DFT results

| Crystal | Symmetry | System | Method | Result |
|---|---|---|---|---|
| Zn3Si | Pmm2 | - | mBEEF | N(E) within ~0.2 eV of EF 0.282 states/eV per atom; avg. Fermi velocity vF 12.43 10⁵ m/s |
| BaZnGa3 | I-4m2 | - | DFT-PBEsol | N(E) within ~0.2 eV of EF 0.341 states/eV per atom; Voigt–Reuss–Hill shear modulus 35.13 GPa; Young's modulus (Voigt–Reuss–Hill average) 87.01 GPa; elastic tensor component C11 95.17 GPa; elastic tensor component C12 26.19 GPa; elastic tensor component C13 42.19 GPa |
| Au2 Bi1 Ge2 Sb1 | No. 6 | uniaxially strained by -0.5% along [001] | DFT-r2SCAN | N(E) within ~0.2 eV of EF 0.426 states/eV per atom |
| S1 Sc2 | No. 129 | (100)-plane biaxial strain: -0.75% | DFT-HSE06 | N(E) within ~0.2 eV of EF 0.545 states/eV per atom; total energy per atom referenced to zero strain 1.032 meV atom⁻¹; avg. in-plane stress (+ = tension) -0.999 GPa |
| Hf3 S4 Te2 | No. 156 | - | DFT (LDA) | N(E) within ~0.2 eV of EF 0.253 states/eV per atom |
| As1 I1 Sn2 | No. 166 | - | DFT-HSE06 | N(E) within ~0.2 eV of EF 0.070 states/eV per atom |
| In1 N1 Zr2 | No. 194 | (0001)-plane biaxial strain: -0.75% | DFT-r2SCAN | N(E) within ~0.2 eV of EF 0.394 states/eV per atom; total energy per atom referenced to zero strain 1.562 meV atom⁻¹; avg. in-plane stress (+ = tension) -1.936 GPa |
| Ti4WPd3 | P4/mmm | - | DFT-r2SCAN | N(E) within ~0.2 eV of EF 1.111 states/eV per atom |
| Al3 In1 N3 P1 | No. 156 | - | DFT (LDA) | N(E) within ~0.2 eV of EF 0.079 states/eV per atom |
| ZrMo2C | Cmmm | on the lattice of ZrTa2C | DFT-PBEsol | N(E) within ~0.2 eV of EF 0.949 states/eV per atom; avg. Fermi velocity vF 3.137 10⁵ m/s; intraband plasma frequency ωp (isotropic average) 4.537 eV; ρ × λ (directional average) 9.001 10⁻¹⁶ Ω m² |
| N1 Ti4 | No. 221 | in the Zr4N lattice | DFT-PBEsol | N(E) within ~0.2 eV of EF 1.358 states/eV per atom; largest on-site spin moment 0.000 μB; intraband plasma frequency ωp (isotropic average) 2.751 eV; ρ × λ (directional average) 13.44 10⁻¹⁶ Ω m²; electron spin polarization in an energy window around EF -6.63 % |
| TiTaMnNi | F-43m | -1% biaxial strain in the (001) plane | DFT-PBEsol | N(E) within ~0.2 eV of EF 1.076 states/eV per atom; avg. Fermi velocity vF 2.874 10⁵ m/s; total energy per atom referenced to zero strain 1.599 meV atom⁻¹; avg. in-plane stress (+ = tension) -1.996 GPa |
| InCuHgSiS4 | I-4 | on the lattice of AgCuHgSiS4 | DFT-PBEsol | N(E) within ~0.2 eV of EF 0.446 states/eV per atom |
| Ba1 La3 Pd1 | No. 221 | in the BaSr3Pd lattice | WC | N(E) within ~0.2 eV of EF 2.477 states/eV per atom |
| TaSc2Ru3 | P4/mmm | on the lattice of TaTi2Ru3 | DFT-HSE06 | N(E) within ~0.2 eV of EF 0.225 states/eV per atom |
| Mo1 N3 Ta2 | No. 155 | uniaxially strained by +2% along [0001] | HISS | N(E) within ~0.2 eV of EF 0.319 states/eV per atom; total energy per atom referenced to zero strain 10.16 meV atom⁻¹; tension-positive uniaxial stress 15.41 GPa |
| Mg3 Ni2 Rh1 | No. 123 | - | rVV10 | N(E) within ~0.2 eV of EF 0.422 states/eV per atom |
| In2 Pb1 Sn1 | No. 119 | +2% strain along the [010] axis, no transverse cell relaxation | SOGGA | N(E) within ~0.2 eV of EF 0.530 states/eV per atom; total energy per atom referenced to zero strain 2.049 meV atom⁻¹; tension-positive uniaxial stress 1.191 GPa |
| Ag1 Au4 Sn3 | No. 25 | - | TM | N(E) within ~0.2 eV of EF 0.395 states/eV per atom |
| Ta2 W3 Zr1 | No. 10 | - | AM05 | N(E) within ~0.2 eV of EF 1.020 states/eV per atom |
| NbH | Cccm | - | DFT-PBEsol | N(E) within ~0.2 eV of EF 0.280 states/eV per atom; avg. Fermi velocity vF 6.350 10⁵ m/s; intraband plasma frequency ωp (isotropic average) 5.843 eV; ρ × λ (directional average) 10.72 10⁻¹⁶ Ω m² |
| As4 Te3 | No. 166 | P = 1.5 GPa | TASK | N(E) within ~0.2 eV of EF 0.081 states/eV per atom |
| Ca1 La2 Mg1 | No. 123 | in the CaLa2Zn lattice | mBEEF | N(E) within ~0.2 eV of EF 0.786 states/eV per atom; avg. Fermi velocity vF 2.626 10⁵ m/s |
| S2 Se2 Sn1 Ti1 | No. 164 | P = 6 GPa | SG4 | N(E) within ~0.2 eV of EF 0.189 states/eV per atom |